DFT results

isolated Ir(ads) on biaxially strained Au(111) (ε = −1.5%, compressive) | r2SCAN+rVV10 (remark: functionals disagree on its spin) | shortest distance to an Au atom at the transition state of the lowest-barrier hop 2.55 Å | height above the topmost atom of the clean surface at the saddle point of the lowest-barrier hop 1.84 Å | q<sub>Bader</sub> at the saddle point of the easiest hop 0.03 e | unsigned Hirshfeld spin moment of the adatom in the transition state for the easiest hop 1.41 μ_B